When (cyclopentadienyl)trimethoxohafnium adsorbed on clean (0001) facet of Ru (1.01 nm² supercell) is calculated with r2SCAN+rVV10, the shortest distance from the molecule's Hf to the surface's Ru is 2.62 angstrom, the shortest distance from the molecule's O to the surface's Ru is 2.10 angstrom, the maximum adsorption-induced Hf–O bond stretching in the molecule is 12 % and the Bader net charge of the adsorbate is -0.20 e.